## Cl6LiPbV [P312, #149]
r²SCAN+U shifted to the HSE06 gap results
RI at 589 nm (polarization ⊥ c): 1.98
refractive index n_c at 589 nm: 2.00

## Rb3Nb6SBr17 [C2/c]
r²SCAN+rVV10 shifted to the HSE06 gap results
refractive index (589 nm, 43° from c): 2.44
refractive index n along [010] at λ = 589 nm: 2.88
n (λ = 589 nm, E at 43° to a): 3.00

## Br6CsSrTm [P312, #149]
r²SCAN+rVV10 shifted to the HSE06 gap results
RI at 589 nm (polarization ⊥ c): 1.72
refractive index n_c at 589 nm: 1.71

## BeK2MgP2 [Ibam, #72]
r²SCAN+rVV10 shifted to the HSE06 gap results
refractive index along the a axis at 589 nm: 2.74
refractive index n along [010] at λ = 589 nm: 2.62
refractive index n_c at 589 nm: 2.74

## CrNbO6Sc [P-31c, #163]
r²SCAN+U shifted to the HSE06 gap results
RI at 589 nm (polarization ⊥ c): 2.65
refractive index n_c at 589 nm: 2.52

## FeO6TaTi [P42nm, #102]
r²SCAN+U shifted to the HSE06 gap results
RI at 589 nm (polarization ⊥ c): 2.37
refractive index n_c at 589 nm: 2.50

## C12H16BrFN2Pd [P-1]
r²SCAN+rVV10 shifted to the HSE06 gap results
n (λ = 589 nm, E at 46° to a): 1.60
refractive index (589 nm, 48° from c): 1.88
refractive index at 589 nm in a direction 27° from the b axis: 1.91

## Rb2CoPt2Se4 [C2/m]
r²SCAN+rVV10 shifted to the HSE06 gap results
refractive index at 589 nm in a direction 10° from the b axis: 2.77
refractive index (589 nm, 56° from c): 3.08
n (λ = 589 nm, E at 26° to a): 3.31

## AsBiMg2Na2 [P4mm, #99]
r²SCAN shifted to the HSE06 gap+SOC results
RI at 589 nm (polarization ⊥ c): 3.59
refractive index n_c at 589 nm: 3.41

## MnNiO6Te [P42nm, #102]
r²SCAN+U shifted to the HSE06 gap results
RI at 589 nm (polarization ⊥ c): 2.71
refractive index n_c at 589 nm: 2.93

## BeCsGdS3 [Cmcm, #63]
r²SCAN+rVV10 shifted to the HSE06 gap results
refractive index along the a axis at 589 nm: 2.26
refractive index n along [010] at λ = 589 nm: 2.14
refractive index n_c at 589 nm: 2.26

## HfP2S7 [Fddd, #70]
r²SCAN+rVV10 shifted to the HSE06 gap results
refractive index along the a axis at 589 nm: 2.40
refractive index n along [010] at λ = 589 nm: 2.54
refractive index n_c at 589 nm: 2.65